First-principles data

| compound | space group | theory | remark | result |
|---|---|---|---|---|
| Y3InO6 | Cmc21 | r²SCAN | signs depend on the cell's orientation | electrons' part of the Pockels coefficient (r23) 0.22 pm/V; electrons' part of the Pockels coefficient (r33) 0.22 pm/V; electrons' part of the Pockels coefficient (r13) -0.05 pm/V; electrons' part of the Pockels coefficient (r51) -0.04 pm/V; electrons' part of the Pockels coefficient (r42) 0.21 pm/V |
| HfLaO2N | I212121 | r²SCAN | signs depend on the cell's orientation | electrons' part of the Pockels coefficient (r52) 0.85 pm/V; electrons' part of the Pockels coefficient (r63) 0.81 pm/V; electrons' part of the Pockels coefficient (r41) 0.91 pm/V |
| Al2SbAs | P-4m2 | r2SCAN and r2SCAN+rVV10 | signs depend on the cell's orientation | electrons' part of the Pockels coefficient (r13) -1.84 pm/V; electrons' part of the Pockels coefficient (r51) -1.80 pm/V |
| Cu3NbTe3S | R3m | r2SCAN and r2SCAN+rVV10 | signs depend on the cell's orientation | electrons' part of the Pockels coefficient (r22) -1.98 pm/V; electrons' part of the Pockels coefficient (r33) 0.73 pm/V; electrons' part of the Pockels coefficient (r51) -0.38 pm/V; electrons' part of the Pockels coefficient (r13) -0.34 pm/V |